First-principles data

| crystal | symmetry | system | theory | remark | result | experimental value |
|---|---|---|---|---|---|---|
| HfBeTl | Cmcm, no. 63 | - | r2SCAN+rVV10 | - | atomic volume 18.0 A^3/atom | - |
| La5Ir19P12 | P-62m, no. 189 | - | r²SCAN | - | E_form -0.85 eV atom⁻¹ | - |
| NiGeO3 | C2/c | - | r2SCAN+U+rVV10 | - | atomic volume 10.6 A^3/atom | - |
| Zn2Ni3SnO8 | C2/m, no. 12 | - | r²SCAN | - | shear modulus G 69 GPa; Young modulus 185 GPa | - |
| InGa3O6 | Cm | - | G0W0 with spin-orbit coupling | - | calculated energy gap 3.89 eV | (In0.25Ga0.75)2O3 (alloy): band gap = 4.55 eV (film) |
| Mg16HfGe8Si7N32 | Cm, no. 8 | - | r2SCANh | - | calculated band gap including spin-orbit coupling 3.87 eV; density 4.14 g cm⁻³; energy relative to the most stable decomposition products 73 meV atom⁻¹ | - |
| AgCuHgGeTe4 | I-4, no. 82 | - | HSE | without spin-orbit coupling | calculated energy gap 0.28 eV | - |
| TlBa16Cu31O32 | C2/m | (10-1) surface | r²SCAN | - | specific surface energy 0.67 J/m^2 | - |
| RbSb2Se4 | P-1 | - | r2SCAN+rVV10 | - | density 5.08 g cm⁻³; energy relative to the most stable decomposition products -15 meV atom⁻¹; cohesive energy (E_coh) 3.04 eV atom⁻¹ | - |
| CaMnTeO6 | P312, no. 149 | - | r2SCAN+U | - | shear modulus G 61 GPa; Young modulus 156 GPa | - |
| Zn2InGaO5 | P6_3/mmc, no. 194 | - | HSE | - | atomic volume 11.8 A^3/atom | - |
| SrPdIn4 | Cmcm, no. 63 | - | r2SCAN+rVV10 | - | shear modulus G 30 GPa; Young modulus 78 GPa | - |